Computed values

We ran ωB97M-V//ωB97X-D3(BJ) on gaseous TeMe(OSiMe3) (name: methyl(trimethylsiloxo)tellurium) and found that its Te 5p weight in the excess-electron MO of the relaxed anion is 70 %, its O 2p weight in the excess-electron MO of the relaxed anion is 20 %, its portion of the geometry-optimised anion's extra-electron orbital falling outside the shells occupied in the free atoms is 4 % and its √⟨r²⟩ of the excess-electron orbital at the anion's equilibrium structure is 2.0 Å.